PBEsol run on RhNiCuAl in P4mm, tetragonal (remark: doubtful) finished: mean Fermi velocity ⟨v_F⟩ = 2.921 10⁵ m/s
r2SCAN+SOC run on ordered Ta0.5Nb0.5P in P3m1, trigonal finished: mean Fermi velocity ⟨v_F⟩ = 2.356 10⁵ m/s
PBE run on ordered PdGe0.5Si0.5 in P4/mmm, tetragonal, pressure: 8 GPa (remark: doubtful) finished: mean Fermi velocity ⟨v_F⟩ = 7.282 10⁵ m/s
LDA run on α-manganese monotelluride finished: mean Fermi velocity ⟨v_F⟩ = 2.858 10⁵ m/s, largest local spin magnetic moment μ_spin = 4.067 μ_B [experiment: ordered moment = 5 μB (NiAs type, for Mn)]
PBE+D3(BJ) run on PbVCSn in Pmm2, orthorhombic (remark: doubtful) finished: mean Fermi velocity ⟨v_F⟩ = 3.047 10⁵ m/s
PBE run on CrB-type calcium monosilicide, pressure: 2 GPa (remark: doubtful) finished: mean Fermi velocity ⟨v_F⟩ = 3.432 10⁵ m/s
r²SCAN run on TiWC in P3m1, trigonal, (10-10)-plane biaxial strain: +2% finished: mean Fermi velocity ⟨v_F⟩ = 2.331 10⁵ m/s, energy difference ΔE with respect to the unstrained lattice = 14.18 meV/atom, direction-averaged in-plane stress σ_ip (positive for tension) = 9.020 GPa
PBEsol run on Hg2AsCl in P3m1, trigonal, in the unit cell of Cd2AsCl (remark: doubtful) finished: mean Fermi velocity ⟨v_F⟩ = 3.860 10⁵ m/s